Simulation summary

We ran PET-OMat-S (machine-learned potential) on Ba1 Cr1 Cu1 O5 Y1 in P4mm, No. 99 and found that its lowest zone-center optical phonon frequency (negative if imaginary) is 82.16 1/cm.